Calculated properties

[ωB97M-V//ωB97X-D3(BJ)] Cl loss from MoF4Cl⁺ to give MoF4⁺ in the gas phase (remark: not checked against measurements): fragmentation energy at 0 K = 2.18 eV
[ωB97M-V//ωB97X-D3(BJ)] gas-phase reaction TaOCl2⁻ → TaOCl⁻ + Cl (remark: not checked against measurements): fragmentation energy at 0 K = 5.31 eV
[ωB97M-V//ωB97X-D3(BJ)] gas-phase dissociation GaMe2Et⁻ → GaMe2 + C2H5⁻ (remark: not checked against measurements; the ion is at best metastable): fragmentation energy at 0 K = 3.07 eV
[ωB97M-V//ωB97X-D3(BJ)] gas-phase reaction MoFCl4⁻ → MoFCl3⁻ + Cl (remark: not checked against measurements): fragmentation energy at 0 K = 3.40 eV
[ωB97M-V//ωB97X-D3(BJ)] the gas-phase dissociation BMe(OMe)⁺ → BMe + OCH3⁺ (rearranged) (remark: not checked against measurements): fragmentation energy at 0 K = 6.14 eV
[ωB97M-V//ωB97X-D3(BJ)] the gas-phase dissociation SF5⁻ → SF4⁻ + F (remark: not checked against measurements): fragmentation energy at 0 K = 4.21 eV
[ωB97M-V//ωB97X-D3(BJ)] gas-phase dissociation RhMeCl⁻ → RhMe + Cl⁻ (remark: not checked against measurements; a ground state's spin is unsure): fragmentation energy at 0 K = 1.90 eV
[ωB97M-V//ωB97X-D3(BJ)] gas-phase dissociation AsH(NMe2)⁺ → AsH⁺ + NMe2 (remark: not checked against measurements): fragmentation energy at 0 K = 5.00 eV
[ωB97M-V//ωB97X-D3(BJ)] the gas-phase dissociation WClBr2⁻ → WClBr + Br⁻ (remark: not checked against measurements; a ground state's spin is unsure): fragmentation energy at 0 K = 2.54 eV
[ωB97M-V//ωB97X-D3(BJ)] gas-phase reaction MoOClI⁻ → MoClI⁻ + O (remark: not checked against measurements): fragmentation energy at 0 K = 6.19 eV
[ωB97M-V//ωB97X-D3(BJ)] gas-phase dissociation Ti(GeH3)Cl3⁺ (rearranged) → TiCl3 + GeH3⁺ (remark: not checked against measurements): fragmentation energy at 0 K = 1.46 eV
[ωB97M-V//ωB97X-D3(BJ)] gas-phase dissociation NEt3⁺ → CH3CH2N(CH2CH2)CH2CH3 + H⁺, parent molecule: triethylamine (remark: not checked against measurements): fragmentation energy at 0 K = 10.38 eV
[ωB97M-V//ωB97X-D3(BJ)] gas-phase dissociation GaMe2(CH2tBu)⁻ → GaMe(CH2tBu)⁻ + CH3 (remark: not checked against measurements; the ion is at best metastable): fragmentation energy at 0 K = 2.03 eV
[ωB97M-V//ωB97X-D3(BJ)] loss of O⁻ from gaseous AsOF3⁻ to give AsF3 (remark: not checked against measurements; unsure, as CCSD(T) disagrees): fragmentation energy at 0 K = 3.30 eV
[ωB97M-V//ωB97X-D3(BJ)] fragmentation pathway [C2F5COF]⁺ → CF3CF2CO + [F]⁺ (gas phase), parent molecule: pentafluoropropionyl fluoride (remark: not checked against measurements): fragmentation energy at 0 K = 10.48 eV
[ωB97M-V//ωB97X-D3(BJ)] loss of H⁻ from gaseous GeH2(CF3)⁻ to give GeH(CF3) (remark: not checked against measurements): fragmentation energy at 0 K = 3.93 eV
[ωB97M-V//ωB97X-D3(BJ)] gas-phase dissociation CH2(SiMe3)2⁺ → CH2SiMe3 + SiMe3⁺, parent molecule: bis(trimethylsilyl)methane (remark: not checked against measurements): fragmentation energy at 0 K = 1.35 eV
[ωB97M-V//ωB97X-D3(BJ)] fragmentation pathway [AlCl(NH2)]⁺ → Al(NH2) + [Cl]⁺ (gas phase) (remark: not checked against measurements): fragmentation energy at 0 K = 8.99 eV
[ωB97M-V//ωB97X-D3(BJ)] loss of neutral OH from V(OH)4⁻ to form V(OH)3⁻ in the gas phase (remark: not checked against measurements): fragmentation energy at 0 K = 4.42 eV
[ωB97M-V//ωB97X-D3(BJ)] the gas-phase dissociation TiCl(NH2)3⁺ → TiCl(NH2)2 + NH2⁺ (remark: not checked against measurements): fragmentation energy at 0 K = 5.84 eV
[ωB97M-V//ωB97X-D3(BJ)] loss of Cl⁻ from gaseous SiCl3(OH)⁻ to give SiCl2(OH) (remark: not checked against measurements): fragmentation energy at 0 K = 1.69 eV
[ωB97M-V//ωB97X-D3(BJ)] gas-phase dissociation AlMe(OSiH3)⁺ → Al(OSiH3) + CH3⁺ (remark: not checked against measurements): fragmentation energy at 0 K = 4.57 eV
[ωB97M-V//ωB97X-D3(BJ)] gas-phase reaction ReS3⁻ → ReS2⁻ + S (remark: not checked against measurements; unsure, as CCSD(T) disagrees): fragmentation energy at 0 K = 5.48 eV
[ωB97M-V//ωB97X-D3(BJ)] gas-phase dissociation Hf(MeCp)2(OMe)⁻ → Hf(MeCp)2 + OCH3⁻ (remark: not checked against measurements; a ground state's spin is unsure; more diffuse functions might bind the anion more): fragmentation energy at 0 K = 3.67 eV
[ωB97M-V//ωB97X-D3(BJ)] the gas-phase dissociation VH2⁺ (rearranged) → VH + H⁺ (remark: not checked against measurements): fragmentation energy at 0 K = 9.18 eV
[ωB97M-V//ωB97X-D3(BJ)] loss of neutral C2H4 from NbF5(C2H4)⁻ to form NbF5⁻ in the gas phase (remark: not checked against measurements): fragmentation energy at 0 K = 0.48 eV
[ωB97M-V//ωB97X-D3(BJ)] the gas-phase dissociation LaCl⁻ → La⁻ + Cl (remark: not checked against measurements; an atom's spin-orbit lowering may be too small): fragmentation energy at 0 K = 5.79 eV
[ωB97M-V//ωB97X-D3(BJ)] fragmentation pathway [ZnHI]⁺ → ZnI + [H]⁺ (gas phase) (remark: not checked against measurements): fragmentation energy at 0 K = 7.23 eV
[ωB97M-V//ωB97X-D3(BJ)] the gas-phase dissociation SiHF3⁻ → SiF3⁻ + H (remark: not checked against measurements; the ion is at best metastable): fragmentation energy at 0 K = 1.00 eV
[ωB97M-V//ωB97X-D3(BJ)] the gas-phase dissociation IrH(CO)4⁺ → IrH(CO)3 + CO⁺ (remark: not checked against measurements): fragmentation energy at 0 K = 7.26 eV
[ωB97M-V//ωB97X-D3(BJ)] the gas-phase dissociation MoOF⁻ → MoO⁻ + F (remark: not checked against measurements; a ground state's spin is unsure): fragmentation energy at 0 K = 6.21 eV
[ωB97M-V//ωB97X-D3(BJ)] the gas-phase dissociation CHF2CF2CHF2⁺ → CHF2CFCHF2 + F⁺, parent molecule: 1,1,2,2,3,3-hexafluoropropane (remark: not checked against measurements): fragmentation energy at 0 K = 11.02 eV